First-principles data

compound & space group & system & method & result \\
\hline
NiC$_{2}$N$_{2}$S$_{2}$ & C2/m & - & LDA+U & net magnetic moment μ 0.3 μB per atom \\
KNO$_{2}$ & P2$_{1}$/c & (001) surface, 6.7 Å film & DFT-PBEsol & surface energy σ 0.1 J/m2 \\